Computed values

According to DFT-r2SCAN, neutral V_Pd (next to 8 Au and 4 Bi) in Pd3Au4Bi (No. 139) (32-atom supercell, referenced to the pure elements) has a defect formation enthalpy ΔH_f of 0.30 eV.
According to DFT-PBEsol, neutral V_Ga (site 4 of 4) in ordered Sc0.125Ga0.5Al0.375N (No. 8) (supercell of 32 atoms) has a net spin magnetization integrated over the cell of 3 μ_B and a maximum site-projected spin moment of 0.528 μ_B.
At the DFT (LDA) level, the (100) surface of PbSn4S5 (I4) (18.3 Å film) shows an ionisation energy of 4.77 eV.
According to r2SCAN+rVV10, the La3NiSn(10-10) surface (No. 194) (6.4 Å thick layer) has a surface energy σ of 0.79 J/m².
At the r2SCAN+rVV10 level, the CaZnPH(11-20) surface (No. 186) (4.0 Å thick layer) shows a surface energy σ of 0.86 J/m².
According to DFT-HSE06, Ga_Ge in BeGeSb2 (No. 122) (1 in every 10 substituted) has a computed largest E_g near the Fermi energy of 0.456 eV and a computed occupied-unoccupied gap of 0.000 eV.
According to r2SCAN+D3(BJ)-ATM, NaLaTi2O6 (Pmn21) has a computed largest E_g near the Fermi energy of 2.576 eV and a computed occupied-unoccupied gap of 2.576 eV.
At the DFT-r2SCAN level, Al_Ni in NbNi2 (No. 227) (1 in every 16 substituted) shows an a of 6.756 Å, an avg. dopant–NN distance (6 neighbors) of 2.383 Å and a relative change in volume per atom of 1.053 %.
According to r2SCAN+D3(BJ)-ATM+SOC, Sb_Se (site 1 of 2) in ordered HfS1.2Se0.8 (No. 12) (1 in every 12 substituted) (remark: doubtful: it includes the strain energy of another functional's geometry) has a substitutional energy of 3.00 eV.
According to PET-OMat-S (machine-learned potential), neutral V_Zn (site 1 of 4) in ordered ZnS0.5Se0.5 (No. 26) (32-atom supercell, referenced to the pure elements) has a defect formation enthalpy ΔH_f of 3.14 eV.
According to PET-OMat-S (machine-learned potential), neutral V_Si (next to 1 Nb, 4 Si, 5 Ti and 2 Zr) in ZrNbTi6Si8 (No. 10) (32-atom supercell, referenced to the pure elements) has a defect formation enthalpy ΔH_f of 1.80 eV.
According to EAM (force field), Pt4Cu5Al (P-1) has a cell volume per atom of 12.9 Å^3/atom.
According to DFT-PBEsol, Pd6ZnIn5 (No. 12) (remark: doubtful: it relaxed to a cell whose proportions differ from the given one's by over 8%) has a bulk modulus of 142 GPa.
According to DFT (LDA), As_Se (site 1 of 4) in SnPt3Se8 (No. 164) (1 in every 32 substituted) has a density of states N(E) averaged over approximately E_F ± 0.4 eV of 0.195 states/eV per atom.
At the DFT-r2SCAN level, NbW4AlN6 (No. 156) shows a density of states N(E) averaged over approximately E_F ± 0.4 eV of 0.582 states/eV per atom.
At the vdW-DF level, the La8Zn(110) surface (No. 139) (7.5 Å thick layer) (remark: doubtful: it includes the strain energy of another functional's geometry) shows a surface energy σ of 0.94 J/m².